First-principles data

compound  case  method  remark  net Rh loading per cycle at T = 200 °C [atoms/nm²]  net Rh loading per cycle at T = 300 °C [atoms/nm²]  net Rh loading per cycle at T = 400 °C [atoms/nm²]
thermal atomic layer deposition of Rh on Rh(111) from Rh(acac)(CO)2 and Al(CH3)3, with the metal precursor dosed first  doses: 10 Pa for 2 s then 100 Pa for 10 s, with 5 s purges, acac: acetylacetonate  a mean-field microkinetic model on optB88-vdW//rev-vdW-DF2 (worse than guessing on published processes)  this model missed its lab check; the model has no sink for the precursor's carbon, so any that stays limits growth; saturation is unsure, as dense layers rebuild the surface; unlimited, CVD-like growth from an endless supply of gas, with solid C favoured  0.32  22  510